{"formula": "CoBe₂CuO₄", "sg": "I-4, #82", "xc": "r²SCAN+U", "free path beyond which half of the heat is carried at 300 K by the Boltzmann equation in r2SCAN+U [nm]": 87.8, "share of the heat-carrying phonons' scattering that is by four-phonon collisions at 300 K by the Boltzmann equation in r2SCAN+U [%]": 6.8}
{"formula": "Ni₄VO₈PF₂", "sg": "P2₁/c, #14", "xc": "r²SCAN+U", "free path beyond which half of the heat is carried at 300 K by the Boltzmann equation in r2SCAN+U [nm]": 29.4, "share of the heat-carrying phonons' scattering that is by four-phonon collisions at 300 K by the Boltzmann equation in r2SCAN+U [%]": 8.9}
{"formula": "Co₂CdBa₃O₆", "sg": "C2, #5", "xc": "r²SCAN+U", "free path beyond which half of the heat is carried at 300 K by the Boltzmann equation in r2SCAN+U [nm]": 25.2, "share of the heat-carrying phonons' scattering that is by four-phonon collisions at 300 K by the Boltzmann equation in r2SCAN+U [%]": 14.0}
{"formula": "V₄Ta₂O₉", "sg": "P-1, #2", "xc": "r²SCAN+U", "free path beyond which half of the heat is carried at 300 K by the Boltzmann equation in r2SCAN+U [nm]": 82.2, "share of the heat-carrying phonons' scattering that is by four-phonon collisions at 300 K by the Boltzmann equation in r2SCAN+U [%]": 3.5, "share of the lattice thermal conductivity in r2SCAN+U at 300 K that is left in grains of 50 nm [%]": 43}
{"formula": "Ni₅O₈", "sg": "C2/m, #12", "xc": "r²SCAN+U", "free path beyond which half of the heat is carried at 300 K by the Boltzmann equation in r2SCAN+U [nm]": 130.9, "share of the heat-carrying phonons' scattering that is by four-phonon collisions at 300 K by the Boltzmann equation in r2SCAN+U [%]": 2.6}
{"formula": "WZrO₄", "sg": "I4₁/amd, #141", "xc": "r²SCAN+U", "free path beyond which half of the heat is carried at 300 K by the Boltzmann equation in r2SCAN+U [nm]": 30.1, "share of the heat-carrying phonons' scattering that is by four-phonon collisions at 300 K by the Boltzmann equation in r2SCAN+U [%]": 3.6}
{"formula": "MnAgF₆", "sg": "P-1, #2", "xc": "r²SCAN+U", "free path beyond which half of the heat is carried at 300 K by the Boltzmann equation in r2SCAN+U [nm]": 10.6, "share of the heat-carrying phonons' scattering that is by four-phonon collisions at 300 K by the Boltzmann equation in r2SCAN+U [%]": 21.3}
{"formula": "Cu₁₁Y₆O₂₄", "sg": "P-1, #2", "xc": "r²SCAN+U", "free path beyond which half of the heat is carried at 300 K by the Boltzmann equation in r2SCAN+U [nm]": 88.6, "share of the heat-carrying phonons' scattering that is by four-phonon collisions at 300 K by the Boltzmann equation in r2SCAN+U [%]": 2.9, "rise in the lattice thermal conductivity in r2SCAN+U at 300 K with one isotope of each element [%]": 0.5}
{"formula": "AlMoO4", "sg": "Cmmm", "xc": "r²SCAN+U", "free path beyond which half of the heat is carried at 300 K by the Boltzmann equation in r2SCAN+U [nm]": 32.6, "share of the heat-carrying phonons' scattering that is by four-phonon collisions at 300 K by the Boltzmann equation in r2SCAN+U [%]": 4.8}
{"formula": "VMg₂O₃", "sg": "C2/m, #12", "xc": "r²SCAN+U", "free path beyond which half of the heat is carried at 300 K by the Boltzmann equation in r2SCAN+U [nm]": 51.0, "share of the heat-carrying phonons' scattering that is by four-phonon collisions at 300 K by the Boltzmann equation in r2SCAN+U [%]": 5.3}
{"formula": "CuAl₂O₄ (copper aluminate)", "sg": "I4₁/amd, #141", "xc": "r²SCAN+U", "free path beyond which half of the heat is carried at 300 K by the Boltzmann equation in r2SCAN+U [nm]": 7.9, "share of the heat-carrying phonons' scattering that is by four-phonon collisions at 300 K by the Boltzmann equation in r2SCAN+U [%]": 9.3}
{"formula": "BaCuO₂ (barium cuprate)", "sg": "Cmcm, #63", "xc": "r²SCAN+U", "free path beyond which half of the heat is carried at 300 K by the Boltzmann equation in r2SCAN+U [nm]": 37.9, "share of the heat-carrying phonons' scattering that is by four-phonon collisions at 300 K by the Boltzmann equation in r2SCAN+U [%]": 4.9}